When Hg<sub>2</sub>PbS<sub>3</sub> (P-3m1, trigonal) is calculated with DFT (r2SCAN), the cell volume per atom is 22.8 Å³/atom.